[r²SCAN] Y2CS (R3m), (11-20) in-plane biaxial strain of -1.5%: mean atomic volume = 18.8 Å³/atom
[PBEsol] LaC (I4/mmm): mean atomic volume = 19.4 Å³/atom
[r²SCAN] Zr2NiGe (P21/m) (remark: without LO-TO splitting): highest-frequency Γ mode without LO–TO splitting = 239 cm^-1
[HSE06] Ru2RhPt (P2/m): avg. Fermi velocity vF = 5.487 10⁵ m/s